We ran DFT (r2SCAN) on β-zinc borate phosphate and found that its per-atom electron population of the occupied Zn(3d) states is 9.9, its DOS-weighted average of E − E_VBM over occupied Zn 3d states is -4.24 eV, its per-atom electron population of the occupied B(2p) states is 1.0, its DOS-weighted average of E − E_VBM over occupied B 2p states is -4.69 eV, its per-atom electron population of the occupied P(3p) states is 1.0 and its DOS-weighted average of E − E_VBM over occupied P 3p states is -5.40 eV.

We ran DFT (r2SCAN) on orthorhombic Mg-In compound Mg5In3 (space group #69) and found that its elastic constant C11 is 79.7 GPa, its elastic constant C12 is 31.0 GPa, its elastic constant C13 is 29.1 GPa, its elastic constant C22 is 78.5 GPa, its elastic constant C23 is 28.4 GPa and its elastic constant C33 is 81.7 GPa.

When rhombohedral Ba-Pd-Zn compound Ba2Pd5Zn12 (space group #166) is calculated with DFT (r2SCAN), the Re(ε) at 633 nm is -12 and the absorptive part ε_2 of the complex permittivity for 633 nm light is 15.

We ran r²SCAN+SOC on orthorhombic AgAuF4 (silver tetrafluoroaurate) (space group #70) and found that its spin-splitting energy ΔE (VB) is 0.00 meV, its valence-band spin-splitting coefficient α is 0.00 eV Å, its conduction-band spin splitting is 0.00 meV and its spin-splitting coefficient α for conduction electrons is 0.00 eV Å.